First-principles data

## Ga1 N2 Sc1 in P3m1
WC results
directionally averaged hole effective mass (harmonic mean): 2.526 m_e